Calculated properties

Crystal; Symmetry; Case; Functional; Remark; Result
MnMg4STe4; I-4; -; mBEEF; doubtful: it includes the strain energy of another functional's geometry; E_f -1.0 eV/atom
NiPtMoMn; Pmmm; on the lattice of VMoPtNi; MS-PBEl; doubtful; "average DOS within approximately ±0.2 eV of the Fermi level 0.707 states/eV per atom; ⟨v_F⟩ 2.640 10⁵ m/s; spin polarization near the Fermi level -24.85 %; maximum site-projected spin moment 2.834 μ_B"
InCaBr3; R3m; -; GGA-PBEsol; -; "lowest zone-center optical phonon frequency (negative if imaginary) 16.29 cm⁻¹; one-third of the trace of the high-frequency dielectric tensor 3.615; directionally averaged long-wavelength refractive index 1.901; Δn (n_e − n_o) 0.009"
Ge4STe3; R3m; -; SevenNet-0 (machine-learned potential); -; B_0 22 GPa
Zn2Cu2SSe3; Cmmm; -; r²SCAN; -; E_f -0.3 eV/atom
C7H5As; Pc; -; HSE06+D3; -; mean atomic volume 13 Å³/atom
delafossite CuScO2; R-3m; -; HSE; -; m_e* 0.68 mₑ
KP3O8; C2/m; -; HSE; -; E_f -2.2 eV/atom